Calculated properties

We ran optB88-vdW//rev-vdW-DF2 on the reaction Al(CH3CH(CH2)CH3)3F* → Al(CH3CH(CH2)CH3)2F* + CH3CH(CH2)CH3* on Al-terminated RuAl(100) (remark: this method puts whole depositions too far uphill) and found that its reaction energy at infinite separation of the adsorbed species is -0.20 eV. We ran r²SCAN on HSE06 geometries on the Hᵢ–B_Si center in β-silicon nitride (charge -1, spin 1/2, about C1 symmetry, nucleus: N with 3 Si at 1.73 to 1.76 Å, 2.46 Å from the atom with the most spin) (remark: this charge is never the stable one; in a test radical the isotropic part was over 25% off the all-electron value) and found that its isotropic ¹⁴N hfcc is 5.82 MHz and its ¹⁴N anisotropic hyperfine constant b (A∥ = a + 2b) is 2.75 MHz. When the gas-phase dissociative electron attachment e⁻ + Nb(SH)2 → Nb(SH)⁻ + SH is calculated with B2GP-PLYP-D3(BJ)//ωB97X-D3(BJ) (remark: not checked against measurements; a ground state's spin is unsure; spin-contaminated), the minimum energy thermochemically required for the reaction at 0 K is 2.94 eV. When *Rh(CH₂CHCH₂)₃ → *Rh(CH₂CHCH₂)₂(CH₂CHCH) + *H over Rh(211) is calculated with rev-vdW-DF2 (remark: this method puts whole depositions too far uphill), the reaction energy at infinite separation of the adsorbed species is -0.57 eV. When a free-standing (010) slab of polar orthorhombic (Pca21) HfO₂ with 6 cation layers (polar axis along c, 2 NH₃ adsorbed on each surface per 26 Å² cell) is calculated with r²SCAN+rVV10 (remark: not checked against measurements), the surface energy per unit area (mean of both faces, relative to the crystal and free NH3 at 0 K) is 0.70 J m⁻², the energy above the monoclinic bulk (space group P21/c), with NH₃ referenced to the free molecule at 0 K is 236.2 meV per cation, the energy of the parent bulk crystal relative to the bulk monoclinic (P21/c) phase is 44.8 meV per cation and the total-energy change on adsorption per NH₃ added to the pristine slab (negative if stabilizing) is -1.340 eV. When slip by 1/3[2-1-10] on (0001) in CdS [P63mc] (in the shuffle set) is calculated with LDA on r²SCAN geometries (remark: not checked against measurements), the unstable stacking fault energy γ_usf with in-plane relaxation also allowed is 481 mJ/m². We ran PBE0-D3(BJ)/SMD//B3LYP-D4 on Si-O bond breaking by HF₂⁻(aq) in SiO₂ modeled as a Si(OH)F₂-OSiH₃ cluster (microsolvated by 4 extra waters, 1 mol/L etchant, associative route) (remark: this method missed its lab check; the change with temperature is unreliable) and found that its log10 of the per-bond transition state theory rate in s⁻¹ at 80 °C in 1 M etchant is 6.9. We ran HSE06 on r²SCAN geometries on a Zn atom (bonded to 4 O at 1.97 to 2.04 Å) in In-Ga-Zn oxide (amorphous, 2:1:1 metal atomic ratio) (defect-free quenched configuration #3) (remark: such values missed their lab check; a learned potential made the glass) and found that its nuclear quadrupole coupling constant C_Q of ⁶⁷Zn is 18.5 MHz.